Calculated properties

* diffusion of the O self-interstitial along the (01-12) twin boundary in corundum Al2O3, charge state 0: DD-PBE0 (remark: the same calculation in r2SCAN missed its lab check) segregation energy of the defect from the Al2O3 lattice interior (negative = trapped at the boundary) -0.82 eV